DFT results

Formula, Space group, Case, Method, Spin population summed over all Hf atoms [electrons], Spin population summed over all O atoms [electrons], Spin population summed over all Ti atoms [electrons], Spin population summed over all Zr atoms [electrons]
monoclinic HfO2, P21/c, "Ti on Hf's site next to Zr on Hf's site, charge -2, spin 1, about C1 symmetry", DD-PBE0 on HSE06 geometries, 0.10, 0.28, 1.59, 0.02